Calculated properties

At the DFT-PBEsol level, LaLuO3 (Pnma) (+1.6% biaxial strain in the (010) plane, other dimensions held) shows a calculated energy gap of 4.1 eV. As measured, unstrained LaLuO3 (perovskite, Pnma) has an optical gap of 5.6 eV.
At the DFT-PBEsol level, L10 PdFe (pressurized to 2.5 GPa) shows a net magnetization of 1.6 μB/atom. As measured, PdFe (disordered fcc, Fm-3m) at ambient pressure has a saturation moment per atom of 1.5 μB (298 K, atomically disordered).